Calculated properties

compound & symmetry & system & functional & ⟨d$_{NN}$(Nb–Nb)⟩ [Å] & average Nb–Mn nearest-neighbor distance [Å] & average Nb–Rh nearest-neighbor distance [Å] & ⟨d$_{NN}$(Mn–Mn)⟩ [Å] & average Mn–Rh nearest-neighbor distance [Å] \\
\hline
Nb0.75Mn0.25Rh & P4/mmm & random alloy & DFT-r2SCAN & 2.87 & 2.90 & 2.77 & 2.91 & 2.71 \\